Simulation summary

1. monoclinic Pt3Ru2V5 (No. 11): r2SCAN magnetic moment per atom 0.0 μB per atom